Calculated properties

PBE+D3(BJ) run on rhombohedral GaAlAsSb (space group R3m) finished: ΔHf = -0.2 eV atom⁻¹
PBE+U run on TiVO4 (space group P21/c) finished: ΔHf = -2.9 eV atom⁻¹
PET-MAD-S 1.6 (machine-learned potential) run on hexagonal MgY2GeS6 (space group P-6m2) finished: ΔHf = -1.5 eV atom⁻¹
MACE-MPA-0 (machine-learned potential) run on tetragonal NdAuOS (space group P4/nmm) finished: ΔHf = -1.9 eV atom⁻¹
DFT (LDA) run on rhombohedral KCd4As3 (space group R-3m) (remark: doubtful: it includes the strain energy of another functional's geometry) finished: ΔHf = -0.2 eV atom⁻¹
DFT-PBE run on Zr2HfN3 (space group P-3m1) (remark: doubtful: it includes the strain energy of another functional's geometry) finished: ΔHf = -1.7 eV atom⁻¹
PW91 run on Ca3TiCAs2 (space group P-6m2) (remark: doubtful: it includes the strain energy of another functional's geometry) finished: ΔHf = -0.4 eV atom⁻¹
PET-OMat-S (machine-learned potential) run on hexagonal Ta2VC3 (space group P-6) finished: ΔHf = -0.1 eV atom⁻¹